{"compound": "Ra2Bi", "space_group": "I4/mmm", "method": "r2SCAN+rVV10", "formation energy [eV/atom]": -0.9}
{"compound": "Ca3Ga2N4", "space_group": "C2/c", "method": "r2SCAN", "remark": "without LO-TO splitting", "highest zone-center phonon [cm-1]": 681}
{"compound": "orthorhombic barium dibromide", "space_group": "Pnma", "method": "HSE06", "calculated least direct gap [eV]": 5.34}
{"compound": "defect chalcopyrite mercury gallium sulfide", "space_group": "I-4", "method": "a calculation of effective masses (r2SCAN on HSE06's structure, without spin-orbit coupling)", "hole mass in the lightest direction [mₑ]": 1.15, "hole mass in the heaviest direction [mₑ]": 1.38, "holes' distance to the next band at their edge [eV]": 0.00, "electrons' least distance to the next band, among the states near their edge [eV]": 1.89, "holes' least distance to the next band, among the states near their edge [eV]": 0.00, "mean mass of the heavier carrier in r2SCAN [mₑ]": 1.30}